First-principles data

[r2SCAN+rVV10] AlMe3 adsorbed on bare InAs(110), coverage 0.64 per nm², intact: closest bonding distance of adsorbate Al to surface As = 2.61 angstrom, largest Δr(Al–C) upon adsorption = 0.066 angstrom